Simulation summary

Co2Te3 [R-3c] by r2SCAN -> magnetisation 0.22 T, spin polarisation at Fermi level 43 %
Cs₂CO₃ [No. 14] by HSE06 -> calculated least direct gap 5.10 eV, calculated band gap with spin-orbit coupling 5.08 eV
LaInAl [P-6m2] by r2SCAN -> wavelength (dip in reflectance) 520 nm, reflectance (dip in reflectance) 43 %
Cs₄KTl₃Br₈ [No. 166] by r2SCAN+rVV10 -> electron density of states mass 0.54 m_e, effective density of conduction states at 300 K 1e+19 per cm³, distance to the next conduction band 0.59 eV, hole mass 2.4 m_e, hole density of states mass 4.4 m_e, effective density of valence states at 300 K 2.3e+20 per cm³
BaCoZn₂Ga [No. 123] by r2SCAN -> plasma frequency 1.80 eV, rms Fermi velocity 3.15 ×10⁵ m/s, resistivity times mean free path 58.3 ×10⁻¹⁶ Ω m², lowest plasma frequency 1.72 eV, highest plasma frequency 1.94 eV, resistivity times mean free path along best axis 49.2 ×10⁻¹⁶ Ω m²
YZnGa2Al [I-4m2] by r2SCAN -> resistivity times mean free path along worst axis 19.0 ×10⁻¹⁶ Ω m²
La₂FeSn₂ [No. 12] by r2SCAN -> sizes of spin moments (with spin-orbit coupling, Fe) 2.98 μB
Rb3Tb2DyO6 [C2/m] by r2SCAN shifted to the HSE06 gap -> refractive index at long wavelengths 1.83, electronic permittivity 3.36, refractive index at 589 nm 1.86, birefringence at long wavelengths 0.065, birefringence at 589 nm 0.070, Abbe number 41
Fr₂PaTe₃ [No. 12] by r2SCAN+rVV10 -> energy above hull 0.0 meV/atom, density 6.42 g/cm³, formation energy with spin-orbit coupling -1.202 eV/atom
DyRuAsO [No. 129] by r2SCAN -> plasma frequency 2.83 eV, rms Fermi velocity 4.63 ×10⁵ m/s, resistivity times mean free path 29.4 ×10⁻¹⁶ Ω m², lowest plasma frequency 0.42 eV, highest plasma frequency 3.45 eV, resistivity times mean free path along best axis 19.8 ×10⁻¹⁶ Ω m²
Sb₂XeF₁₄ [No. 2] by r2SCAN+rVV10 -> volume 14.4 Å³ per atom
ordered YMg₀.₅Zn₃.₅ [No. 115] by r2SCAN -> mean Bader basin volume (Y) 17.1 Å³, mean Bader basin volume (Mg) 6.8 Å³, mean Bader basin volume (Zn) 20.5 Å³